Relaxed structures from a DFT study of the gas-phase protolysis NiCl2 + (CH3)2NNH2 → Ni(CH3N(CH3)NH)Cl + HCl

They can include metastable forms and fragments. Learned potentials proposed many of the starting structures.

A free molecule (2 C, 1 Cl, 7 H, 2 N and 1 Ni atoms, triplet), relaxed in ωB97X-D3(BJ):
13
pbc="F F F"
Ni -1.854 0.8 -0.568
C 0.657 -0.936 -0.753
H 1.047 -1.764 -0.13
H -0.032 -1.342 -1.506
H 1.499 -0.45 -1.267
N -0.048 0.043 0.068
C 0.816 0.731 1.027
H 0.215 1.456 1.59
H 1.614 1.261 0.486
H 1.267 0.013 1.736
N -1.267 -0.412 0.63
H -1.28 -1.413 0.797
Cl -2.634 2.011 -2.111

A free molecule (2 C, 1 Cl, 7 H, 2 N and 1 Ni atoms, singlet), relaxed in ωB97X-D3(BJ):
13
pbc="F F F"
Ni -0.174 0.817 -1.664
C -1.001 -0.029 0.952
H -0.797 0.853 1.574
H -1.001 -0.933 1.583
H -1.981 0.096 0.472
N 0.034 -0.135 -0.083
C 1.396 -0.237 0.458
H 1.473 -1.116 1.118
H 1.629 0.677 1.021
H 2.094 -0.347 -0.38
N -0.195 -0.959 -1.179
H -1.157 -1.296 -1.118
Cl -0.321 2.61 -2.753

The reactants' complex (2 C, 2 Cl, 8 H, 2 N and 1 Ni atoms, triplet), relaxed in ωB97X-D3(BJ):
15
pbc="F F F"
Ni -1.428 1.248 -0.627
Cl -2.2 0.229 -2.404
Cl -1.218 3.001 0.659
C 0.631 -1.058 -0.921
H 0.963 -1.924 -0.321
H 1.478 -0.666 -1.5
H -0.162 -1.342 -1.626
N 0.137 0.019 -0.06
C 1.136 0.502 0.896
H 0.702 1.319 1.486
H 1.489 -0.32 1.547
H 1.983 0.905 0.325
N -1.094 -0.35 0.611
H -1.002 -0.296 1.62
H -1.414 -1.266 0.315
